[LAK on r2SCAN geometries] amorphous InGaZnO4 (cooled at 270 K/ps), In atom (neighbours O at 2.01, 2.13, 2.15 and 2.20 Å; H at 1.88 Å; nearest metal Ga at 3.07 Å; 1.88 Å from the defect) at an O vacancy holding one H (charge -1; as H on metal; the missing O was bonded to 2 In and 1 Zn; nearest metals In at 1.9 Å, In at 2.0 Å, In at 2.6 Å, Ga at 3.2 Å and Ga at 3.3 Å) (remark: such values missed their lab check, which had only other elements; a learned potential made the glass; metals trap two of the electrons, and in HSE06 such forms are almost never as stable as charge +1; includes a lasting rearrangement of the glass): indium-115 quadrupolar coupling C_Q = -220 MHz, EFG asymmetry parameter η = 0.62